Calculated properties

The Zn_Al defect (site 2 of 5) in ordered W0.5Mo0.5Al5 (P312, No. 149) (substituted fraction x = 1/30) was studied in PBEsol, where its ΔE_sub equals 0.60 eV. The Cl_O defect (next to 2 Cd and 4 Mg) in Cd1 Mg2 O4 Zn1 (P4/mmm, No. 123) (substituted fraction x = 1/16) was studied in MACE-MPA-0 (machine-learned potential), where its ΔE_sub equals 3.60 eV. The Ni_Ti defect in Hf1 O6 Sr2 Ti1 (I4/m, No. 87) (substituted fraction x = 1/4) was studied in PBEsol, where its ΔE_sub equals 8.06 eV. The As_Sn defect (site 1 of 2) in ordered Sn0.25Ge0.75 (Pmn21, No. 31) (substituted fraction x = 1/8) was studied in r2SCAN, where its ΔE_sub equals 0.28 eV. Within MACE-MPA-0+D3(BJ) (machine-learned potential), the S_N defect (site 1 of 8) in ordered Si0.5Ge2.5N4 (Pm, No. 6) (substituted fraction x = 1/16) is found to have a ΔE_sub of 1.73 eV. The Se_S defect in O1 Rb1 S1 Y1 (Pmm2, No. 25) (substituted fraction x = 1/8) was studied in PBEsol, where its ΔE_sub equals 0.36 eV. The Hg_Ga defect in Al1 As3 Ga2 (Imm2, No. 44) (substituted fraction x = 1/10) was studied in PET-OMat-S (machine-learned potential), where its ΔE_sub equals 1.33 eV. Within PBE, the Ga_Al defect in CaF2-type PtAl2 (substituted fraction x = 1/16) (remark: doubtful: it includes the strain energy of another functional's geometry) is found to have a ΔE_sub of 0.47 eV. Within r2SCAN, the As_S defect in Cd1 Mg1 S1 Se1 (R3m, No. 160) (substituted fraction x = 1/7) (remark: doubtful: it includes the strain energy of another functional's geometry) is found to have a ΔE_sub of 2.69 eV. Within AM05, the Sb_Ge defect (site 1 of 2) in Ge2 N8 Si2 Sn1 Zr1 (Pm, No. 6) (substituted fraction x = 1/6) (remark: doubtful: it includes the strain energy of another functional's geometry) is found to have a ΔE_sub of 2.66 eV. Within MACE-MPA-0 (machine-learned potential), the In_Si defect (site 1 of 5) in ordered Si2.5Ge0.5N4 (Pm, No. 6) (substituted fraction x = 1/10) is found to have a ΔE_sub of 5.55 eV. The P_S defect in S1 Se3 Ta1 W1 (P3m1, No. 156) (substituted fraction x = 1/4) was studied in r2SCAN (remark: doubtful: it includes the strain energy of another functional's geometry), where its ΔE_sub equals 2.00 eV.